Computed values

With LAK on r2SCAN geometries, we obtain for the O atom (of those within 4 Å) whose 1s level changes most at an O vacancy (charge +2) in amorphous InGaZnO4 of low density (4.75 g/cm³) (remark: such values missed their lab check; a learned potential made the glass; some sites aren't minima in HSE06; some sites include a lasting rearrangement of the glass) a mean magnitude of the ¹⁷O quadrupolar coupling constant C_Q over 31 sites of 4.25 MHz, an unsigned ¹⁷O QCC (C_Q), min. over 31 sites of 1.43 MHz, a largest absolute ¹⁷O NQCC (C_Q) of 31 oxygen sites of 6.34 MHz, a ¹⁷O C_Q magnitude std. dev. (1σ, 31 sites) of 1.46 MHz, a ¹⁷O NMR quadrupolar coupling magnitude abs(C_Q), averaged over the 3 sites with 2 O–Ga and 1 O–Zn bonds each of 4.66 MHz and a ¹⁷O NMR quadrupolar coupling magnitude abs(C_Q), averaged over the 4 sites with 2 O–In and 1 O–Ga bonds each of 4.77 MHz.